First-principles data

crystal, symmetry, system, theory, result
YScTa2O8, P2, -0.75% biaxial strain in the (010) plane, GGA-PBEsol, elastic strain energy 1.476 meV per atom; average in-plane stress (σxx + σyy)/2 (tensile > 0) -2.473 GPa
MgZnO2, R-3m, +1% uniaxial strain along [1-100], PET-OMAD-S (machine-learned potential), elastic strain energy 0.734 meV per atom; applied uniaxial stress (σ > 0 for tension) 2.411 GPa